Simulation summary

We ran r²SCAN ΔSCF on a Zn atom (with a share of the trapped electrons; neighbours O at 2.06 and 2.08 Å; nearest metal Zn at 2.53 Å; 1.34 Å from the defect) at an O vacancy holding one H (charge -1; as H on metal; the missing O was bonded to 2 Ga and 2 Zn; nearest metals Zn at 1.3 Å, Zn at 1.6 Å, Ga at 2.3 Å, In at 2.8 Å and Ga at 3.2 Å) in amorphous InGaZnO<sub>4</sub> quenched at 3 K/ps (remark: not checked against measurements; a learned potential made the glass; it may ionize in a larger cell; metals trap two of the electrons, and in HSE06 such forms are almost never as stable as charge +1; without the cell's charged background, about 0.2 eV higher per unit of positive charge) and found that its core-level Zn 2p binding-energy shift (relative to its element's mean in the defect-free film) is 0.01 eV.